DFT results

vdW-DF-cx gives MoRe8 (space group I4/mmm) an electronic DOS in a window of about ±0.2 eV centered on the Fermi energy of 1.044 states/eV per atom.
HSE gives orthorhombic TaWCN (space group Pmn2$_{1}$) an electronic DOS in a window of about ±0.2 eV centered on the Fermi energy of 0.159 states/eV per atom.
r²SCAN+SOC gives orthorhombic intermetallic V$_{5}$Pt (space group Cmmm) an electronic DOS in a window of about ±0.2 eV centered on the Fermi energy of 0.650 states/eV per atom.
GGA-PBEsol predicts that orthorhombic intermetallic ReNi$_{2}$ (space group Cmcm) has an electronic DOS in a window of about ±0.2 eV centered on the Fermi energy of 0.745 states/eV per atom.
HSE gives tetragonal Hf$_{2}$SnSb$_{3}$ (hafnium tin antimonide) (space group P$\bar{4}$m2) (+2.25% biaxial strain in the (100) plane, other dimensions held) an electronic DOS in a window of about ±0.2 eV centered on the Fermi energy of 0.348 states/eV per atom, an E(ε) − E(0) of 15.73 meV atom⁻¹ and an average in-plane stress (σ$_{xx}$ + σ$_{yy}$)/2 (tensile > 0) of 4.482 GPa.
LDA gives orthorhombic TaZr$_{2}$MoP$_{4}$ (tantalum zirconium molybdenum phosphide) (space group Pmm2) an electronic DOS in a window of about ±0.2 eV centered on the Fermi energy of 0.669 states/eV per atom.
GGA-PBEsol gives anti-NiAs-type NbN (+0.5% biaxial strain in the (11-20) plane) an electronic DOS in a window of about ±0.2 eV centered on the Fermi energy of 0.207 states/eV per atom, a ⟨v$_{F}$⟩ of 4.604 10⁵ m/s, an E(ε) − E(0) of 1.108 meV atom⁻¹ and an average in-plane stress (σ$_{xx}$ + σ$_{yy}$)/2 (tensile > 0) of 3.419 GPa.
r²SCAN+SOC gives ScCu4ZnAl2 (space group P4/mmm) an electronic DOS in a window of about ±0.2 eV centered on the Fermi energy of 0.360 states/eV per atom.
HSE gives orthorhombic intermetallic Ta$_{3}$WCo$_{2}$ (space group Fmm2) an electronic DOS in a window of about ±0.2 eV centered on the Fermi energy of 0.599 states/eV per atom, a modulus of rigidity (Hill average) of 101.8 GPa, a Young's modulus (Voigt–Reuss–Hill average) of 270.2 GPa, a Poisson's ratio ν$_{H}$ in the Hill approximation of 0.327, a polycrystalline P-wave velocity of 5.022 km s⁻¹ and a polycrystalline shear wave velocity of 2.544 km s⁻¹.
GGA-PBEsol gives MoPd4 (space group R-3m) (-1.5% biaxial strain in the (0001) plane) an electronic DOS in a window of about ±0.2 eV centered on the Fermi energy of 1.266 states/eV per atom, an E(ε) − E(0) of 9.649 meV atom⁻¹ and an average in-plane stress (σ$_{xx}$ + σ$_{yy}$)/2 (tensile > 0) of -7.341 GPa.
HSE predicts that Zr3Mo3N4 (space group R32) has an electronic DOS in a window of about ±0.2 eV centered on the Fermi energy of 0.385 states/eV per atom.
GGA-PBEsol gives WRuAg2 (space group Cmcm) an electronic DOS in a window of about ±0.2 eV centered on the Fermi energy of 0.579 states/eV per atom.
r²SCAN+rVV10 gives monoclinic Pt$_{3}$GeSi$_{2}$ (space group Cm) an electronic DOS in a window of about ±0.2 eV centered on the Fermi energy of 0.359 states/eV per atom.
GGA-PBEsol predicts that trigonal InPt$_{2}$Te$_{3}$ (indium platinum telluride) (space group P$\bar{3}$m1) has an electronic DOS in a window of about ±0.2 eV centered on the Fermi energy of 0.417 states/eV per atom, a modulus of rigidity (Hill average) of 30.14 GPa, a Young's modulus (Voigt–Reuss–Hill average) of 79.48 GPa, a C$_{11}$ of 124.3 GPa, a C$_{12}$ of 48.56 GPa and a C$_{13}$ of 59.79 GPa.
rMS-RPBEl predicts that cubic PtGe$_{2}$ (platinum germanide) (space group Fm$\bar{3}$m) has an electronic DOS in a window of about ±0.2 eV centered on the Fermi energy of 0.395 states/eV per atom and a ⟨v$_{F}$⟩ of 7.774 10⁵ m/s.
r²SCAN+SOC predicts that tetragonal intermetallic Al$_{5}$Y (space group P4/mmm) (remark: doubtful) has an electronic DOS in a window of about ±0.2 eV centered on the Fermi energy of 0.415 states/eV per atom.
LDA predicts that trigonal intermetallic Ru$_{2}$CuAl$_{3}$ (space group P3m1) (on the lattice of Ag2CuAl3) has an electronic DOS in a window of about ±0.2 eV centered on the Fermi energy of 0.641 states/eV per atom.
r²SCAN predicts that BaY (space group P-3m1) has an electronic DOS in a window of about ±0.2 eV centered on the Fermi energy of 1.443 states/eV per atom, a direction-averaged Drude plasma frequency of 2.157 eV, a ħω_p,ab of 2.273 eV, a ħω_p,c of 1.905 eV, a directionally averaged resistivity–mean free path product of 29.67 10⁻¹⁶ Ω m² and a (ρλ)_ab of 26.43 10⁻¹⁶ Ω m².
r²SCAN predicts that orthorhombic intermetallic ZnZr$_{3}$ (space group Pmmn) (on the lattice of MgZr3) has an electronic DOS in a window of about ±0.2 eV centered on the Fermi energy of 0.954 states/eV per atom.
HSE predicts that tetragonal LaRh$_{2}$B$_{2}$O (space group I4/mmm) (+1.5% shear strain between [110] and [001]) has an electronic DOS in a window of about ±0.2 eV centered on the Fermi energy of 0.278 states/eV per atom, an E(ε) − E(0) of 0.810 meV atom⁻¹ and a shearing stress (τ) of 1.419 GPa.
LDA predicts that tetragonal intermetallic PtNi$_{2}$Zn (space group I$\bar{4}$m2) has an electronic DOS in a window of about ±0.2 eV centered on the Fermi energy of 1.245 states/eV per atom, a ⟨v$_{F}$⟩ of 2.110 10⁵ m/s, a spin polarisation near the Fermi level of -40.32 % and a max. atomic spin moment m$_{s}$ of 0.412 Bohr magnetons.
HSEsol gives hexagonal intermetallic TiCuIn (space group P6$_{3}$mc) (on the lattice of HfCuIn) an electronic DOS in a window of about ±0.2 eV centered on the Fermi energy of 0.260 states/eV per atom.
GGA-PBEsol predicts that trigonal Sn$_{2}$GeC$_{5}$ (space group P3m1) has an electronic DOS in a window of about ±0.2 eV centered on the Fermi energy of 0.050 states/eV per atom.
LDA gives tetragonal intermetallic TaCu$_{2}$Al$_{3}$ (space group P4/mmm) (on the lattice of TaCu2Zn3) an electronic DOS in a window of about ±0.2 eV centered on the Fermi energy of 0.353 states/eV per atom.